First-principles data

r2SCAN gives ZrPd7 [I4/mmm] a states at the Fermi level of 0.70 per eV per atom.
r2SCAN+U+rVV10 gives K2NaCu2Br6 [C2/m] a states at the Fermi level of 0.26 per eV per atom.
r2SCAN gives Pd₂InSb [No. 187] a states at the Fermi level of 0.47 per eV per atom.
r2SCAN predicts that Mg₂HfNbN₄ [No. 10] has a states at the Fermi level of 0.22 per eV per atom.
r2SCAN predicts that La₃Rh₇B₂ [No. 139] has a states at the Fermi level of 0.68 per eV per atom.
r2SCAN predicts that Pt9InSn2 [P4/mmm] has a states at the Fermi level of 0.42 per eV per atom.
r2SCAN predicts that VMo [No. 74] has a states at the Fermi level of 0.67 per eV per atom.
r2SCAN gives Hf3PdPt12 [P4/mmm] a states at the Fermi level of 0.63 per eV per atom.